Crystal; Method; Remark; Result
displacement of H₂O from [Co(NH₃)₅(H₂O)]³⁺ by NH₃ to form [Co(NH₃)₆]³⁺ in aqueous solution; ωB97M-V/SMD//B3LYP-D4 with 12 explicit outer waters; "this method missed its lab check; the method's mean absolute error on like measurements is 1.8 log units"; "log10 of the binding constant at 25 °C 5.9; standard Gibbs energy of reaction at 25 °C -33.6 kJ/mol"
formation of [CrCl₂(H₂O)₄]⁺ from [CrCl(H₂O)₅]²⁺ and Cl⁻ in water with loss of H₂O; r2SCAN-D4/SMD//B3LYP-D4 with 12 explicit outer waters; "the same calculation in ωB97M-V/SMD missed its lab check; the method's mean absolute error on like measurements is 1.9 log units"; log10 of the binding constant at 25 °C -1.3